{"compound": "a rearranged form of fluorinated monoclinic ZrO2(-111), with F, after adsorbing 0.8 HF per nm²", "system": "1.33 nm² cell", "method": "r2SCAN+rVV10", "remark": "a rebuilt layer, which a real surface needn't reach", "q_O from Bader analysis before modification, averaged over surface O that will bond to 1 added H [e]": -1.27, "mean net atomic charge (Bader) after modification, surface O with 1 added H neighbors [e]": -1.32, "initial mean bond distance to back-bonded Zr neighbors, intact bonds, for surface O that takes up 1 added H [Å]": 2.093, "⟨d(O–Zr)⟩ of the intact back bonds after modification for surface O bonded to 1 of the added H atoms [Å]": 2.244}
{"compound": "one Cu atom on free-standing monolayer 1H-WSe2 with one Se vacancy in the upper face", "method": "r2SCAN+rVV10", "remark": "this method missed its lab check", "adsorption energy at the most stable site, relative to the isolated atom (positive = bound) [eV]": 3.26, "ΔE at the most stable site vs. bulk Cu [eV]": 0.88, "energy of the lowest-energy site referenced to the adatom on the pristine sheet [eV]": -1.94}
{"compound": "zinc-blende AlAs", "space_group": "F-43m", "system": "O_As, defect charge +1, O in a relaxed off-site position, scattering by free carriers excluded, 1e20 defects per cm³", "method": "PBEsol (partly with r2SCAN force constants) + T-matrix and Boltzmann transport", "remark": "the same calculation in r2SCAN missed its lab check on dopants that give free carriers; the defect's scattering is probably a little low", "mean inverse phonon lifetime at 0.5 THz from defect-induced force-constant changes alone [ns⁻¹]": 0.046, "mean inverse phonon lifetime at 1 THz from defect-induced force-constant changes alone [ns⁻¹]": 1.0, "mean inverse phonon lifetime at 1.5 THz from defect-induced force-constant changes alone [ns⁻¹]": 9.9, "mean inverse phonon lifetime at 2 THz from defect-induced force-constant changes alone [ns⁻¹]": 65, "mean inverse phonon lifetime at 3 THz from defect-induced force-constant changes alone [ns⁻¹]": 100, "mean inverse phonon lifetime at 4 THz from defect-induced force-constant changes alone [ns⁻¹]": 120}
{"compound": "amorphous mixed oxide of indium, gallium and zinc in the atomic proportions 1:3:2", "system": "O atom (neighbours Ga at 1.87 Å (which has 4 O), Zn at 1.90 Å (4 O), Zn at 1.96 Å (4 O), Zn at 1.98 Å (4 O)), sample 1, generated by quenching, no defect introduced, smeared by 1 eV, energy axis anchored to the peak position measured for ZnO", "method": "LAK with a full core hole on r2SCAN geometries", "remark": "not checked against measurements; a learned potential made the glass", "peak absorption cross section at the oxygen K edge (1st peak out of 2) [Mb]": 1.18, "O K-edge absorption cross section at the 2nd of 2 peaks [Mb]": 0.65}